| Compound | Case | Method | Remark | Result |
|---|---|---|---|---|
| hydroxylated α-Al2O3(0001), with 5.1 terminal OH and 5.1 bridging OH per nm² | reaction O-H* + HfCl4 → O-HfCl3* + HCl (first ligand exchange), 1.37 nm² cell | transition-state theory on RPBE//r2SCAN+rVV10 | r2SCAN+rVV10 missed its lab check on barriers; a higher saddle may lie on the way; other bonds change too | common logarithm of the rate coefficient in s⁻¹ for reaction from the adsorbed state at T = 100 °C -17.6; common logarithm of the rate coefficient in s⁻¹ for reaction from the adsorbed state at T = 200 °C -11.3; common logarithm of the rate coefficient in s⁻¹ for reaction from the adsorbed state at T = 300 °C -7.2; common logarithm of the rate coefficient in s⁻¹ for reaction from the adsorbed state at T = 400 °C -4.4 |
| H-covered Ge(001)-2×1, strained by −1.5% in its plane | reaction H* + H* → H2(g) (recombinative desorption) at the two atoms of one dimer (Ge-H and Ge-H), 2.48 nm² cell | transition-state theory on r2SCAN+rVV10 | this method missed its lab check on barriers | log k (base 10, s⁻¹), 300 °C -4.7; log k (base 10, s⁻¹), 400 °C -1.9; log k (base 10, s⁻¹), 500 °C 0.1 |
| clean Si(001)-2×1 | reaction SiH2Cl2(g) → SiHCl2* + H* (dissociative adsorption; SiHCl2 goes to the C atom and H to the Si atom) at the two atoms of one dimer (bare Si and bare C), 2.36 nm² cell | transition-state theory on rev-vdW-DF2//r2SCAN+rVV10 | r2SCAN+rVV10 missed its lab check on barriers | log10 of the rate coefficient in s⁻¹ for crossing the barrier out of the adsorbed state at 800 °C 10.4; log10 of the rate coefficient in s⁻¹ for crossing the barrier out of the adsorbed state at 1000 °C 10.6 |
| hydroxylated m-ZrO2(-111), OH_br density = 4.5 nm⁻² (br = bridging) | reaction O-H* + TiCl4 → O-TiCl3* + HCl (first ligand exchange), 1.33 nm² cell | transition-state theory on r2SCAN+rVV10 | this method missed its lab check on barriers | log10 of the rate coefficient in s⁻¹ for crossing the barrier out of the adsorbed state at 100 °C 1.9; log10 of the rate coefficient in s⁻¹ for crossing the barrier out of the adsorbed state at 200 °C 4.1; log10 of the rate coefficient in s⁻¹ for crossing the barrier out of the adsorbed state at 300 °C 5.6; log10 of the rate coefficient in s⁻¹ for crossing the barrier out of the adsorbed state at 400 °C 6.6 |
| α-cristobalite SiO2(101) terminated by 4.9 non-geminal single silanol groups per nm² | reaction Mo(CO)6 → Mo(CO)5* + CO (neutral ligand's displacement), 1.63 nm² cell | transition-state theory on rev-vdW-DF2//r2SCAN+rVV10 | not checked against measurements | log10 of the rate coefficient in s⁻¹ for crossing the barrier out of the adsorbed state at 300 °C 1.2; log10 of the rate coefficient in s⁻¹ for crossing the barrier out of the adsorbed state at 400 °C 2.9 |
| otherwise H-terminated Si(001)-(2×1) | reaction SiCl4(g) → SiCl3* + Cl* (dissociative adsorption; SiCl3 goes to the Ge atom and Cl to the Si atom) at the two atoms of one dimer (bare Si and bare Ge), 2.36 nm² cell | transition-state theory on HSE06-D3(BJ)//r2SCAN+rVV10 | r2SCAN+rVV10 missed its lab check on barriers | log10 of the rate coefficient in s⁻¹ for crossing the barrier out of the adsorbed state at 800 °C 10.3; log10 of the rate coefficient in s⁻¹ for crossing the barrier out of the adsorbed state at 1000 °C 10.5 |
| W(110) whose terrace holds 8.0 F atoms per nm² | etch step *WF4 + *F → WF5(g) (the W is an adatom, and takes F from the terrace), 1.13 nm² cell | transition-state theory on RPBE//r2SCAN+rVV10 | not checked against measurements; a higher saddle may lie on the way; the products lie above the transition state | base-10 logarithm of the rate constant over the barrier, in s⁻¹, at 25 °C -1.0; base-10 logarithm of the rate constant over the barrier, in s⁻¹, at 250 °C 4.8; base-10 logarithm of the rate constant over the barrier, in s⁻¹, at 600 °C 7.9 |
| otherwise H-terminated Si(110) | reaction H2S(g) → SH* + H* (dissociative adsorption) at two bonded surface atoms (bare Si and bare Si), 1.25 nm² cell | transition-state theory on HSE06-D3(BJ)//r2SCAN+rVV10 | r2SCAN+rVV10 missed its lab check on barriers | log10 of the rate coefficient in s⁻¹ for crossing the barrier out of the adsorbed state at 400 °C 11.7; log10 of the rate coefficient in s⁻¹ for crossing the barrier out of the adsorbed state at 600 °C 11.9; log10 of the rate coefficient in s⁻¹ for crossing the barrier out of the adsorbed state at 800 °C 12.1; log10 of the rate coefficient in s⁻¹ for crossing the barrier out of the adsorbed state at 1000 °C 12.2 |
| Al(111) whose terrace holds 0.9 Cl atoms per nm² | etch step *AlCl2 + *Cl → AlCl3(g) (the Al is an adatom, and takes Cl from the terrace), 1.10 nm² cell | transition-state theory on r2SCAN+rVV10 | not checked against measurements; the products lie above the transition state | base-10 logarithm of the rate constant over the barrier, in s⁻¹, at 25 °C 10.7; base-10 logarithm of the rate constant over the barrier, in s⁻¹, at 250 °C 11.5; base-10 logarithm of the rate constant over the barrier, in s⁻¹, at 600 °C 11.9 |
| hydroxylated m-HfO2(-111) with 2.3 terminal and 2.3 bridging OH groups per nm² | reaction (O)2Hf(NMe2)2* + H2O → (O)2Hf(NMe2)(OH)* + HNMe2 (co-reactant's ligand exchange; following O-H* + Hf(NMe2)4 → O-Hf(NMe2)3* + HNMe2 and then O-H* + O-Hf(NMe2)3* → (O)2Hf(NMe2)2* + HNMe2; the grafted Hf is bonded to four O of the surface), 1.31 nm² cell | transition-state theory on r2SCAN+rVV10 | this method missed its lab check on barriers; the barrier may be largely the molecule's release from another site; the products lie above the transition state | log10 of the rate coefficient in s⁻¹ for crossing the barrier out of the adsorbed state at 100 °C 2.9; log10 of the rate coefficient in s⁻¹ for crossing the barrier out of the adsorbed state at 200 °C 5.0; log10 of the rate coefficient in s⁻¹ for crossing the barrier out of the adsorbed state at 300 °C 6.4; log10 of the rate coefficient in s⁻¹ for crossing the barrier out of the adsorbed state at 400 °C 7.4 |
| anatase TiO2(001) with a terminal hydroxyl coverage of 4.7 OH/nm² | reaction O-H* + (O)2TiCl2* → (O)3TiCl* + HCl (later ligand exchange; following O-H* + TiCl4 → O-TiCl3* + HCl and then O-H* + O-TiCl3* → (O)2TiCl2* + HCl; the grafted Ti is bonded to two O of the surface), 1.28 nm² cell | transition-state theory on rev-vdW-DF2//r2SCAN+rVV10 | r2SCAN+rVV10 missed its lab check on barriers; may be largely strain | log k (base 10, s⁻¹), 100 °C -2.5; log k (base 10, s⁻¹), 200 °C 0.4; log k (base 10, s⁻¹), 300 °C 2.3; log k (base 10, s⁻¹), 400 °C 3.7 |
| GaN(10-10), with one NH2 on each top Ga and one H on each top N | reaction N-H* + HfCl4 → N-HfCl3* + HCl (first ligand exchange), 0.99 nm² cell | transition-state theory on ωB97M-V//r2SCAN+rVV10 | r2SCAN+rVV10 missed its lab check on barriers; a higher saddle may lie on the way; the products lie above the transition state | log10 of the rate coefficient in s⁻¹ for crossing the barrier out of the adsorbed state at 100 °C -1.3; log10 of the rate coefficient in s⁻¹ for crossing the barrier out of the adsorbed state at 200 °C 1.5; log10 of the rate coefficient in s⁻¹ for crossing the barrier out of the adsorbed state at 300 °C 3.4; log10 of the rate coefficient in s⁻¹ for crossing the barrier out of the adsorbed state at 400 °C 4.7 |
| (0001) surface of β-Si3N4 covered by 6.0 NH2 and 6.0 NH per nm² | reaction N-TaCl4* + NH3 → N-TaCl3(NH2)* + HCl (co-reactant's ligand exchange; following N-H* + TaCl5 → N-TaCl4* + HCl; the grafted Ta is bonded to one N of the surface; one surface proton has also moved), 1.50 nm² cell | transition-state theory on RPBE//r2SCAN+rVV10 | r2SCAN+rVV10 missed its lab check on barriers; the products lie above the transition state; the saddle may be that of another motion | log10 of the rate coefficient in s⁻¹ for crossing the barrier out of the adsorbed state at 300 °C 3.3; log10 of the rate coefficient in s⁻¹ for crossing the barrier out of the adsorbed state at 400 °C 4.5 |